1. anti-CdI2-type dititanium monoxide (P-3m1): DFT (r2SCAN) volume 12.2 Å³/atom
2. SnSrS2 (R-3m): DFT (r2SCAN) volume 26.5 Å³/atom
3. ZrHfSbP (R3m): DFT (PBEsol) volume 20.3 Å³/atom
4. VKI3 (P6_3/mmc): DFT (r2SCAN) (remark: not the ground state) volume 38.6 Å³/atom
5. Cu8Pt3Ni (P-3m1): BEEF-vdW volume 13.3 Å³/atom
6. RuCa2H6 (Fm-3m): DFT-LDA volume 9.7 Å³/atom
7. Ta3NbPd8 (C2/m): DFT (r2SCAN) volume 15.6 Å³/atom
8. GaCuZr (P-6m2): DFT (r2SCAN) volume 16.5 Å³/atom
9. LaMg2As2 (C2/m): PET-MAD-S 1.6 (machine-learned potential) volume 24.2 Å³/atom
10. NiRh2CoLa2 (C2/m): hybrid DFT (HSE06) volume 17.1 Å³/atom
11. Zr2SnS5Se (P3m1): r2SCAN+D3(BJ) volume 23.2 Å³/atom
12. AlGa2Ti (I-4m2): SevenNet-l3i5 (machine-learned potential) volume 16.0 Å³/atom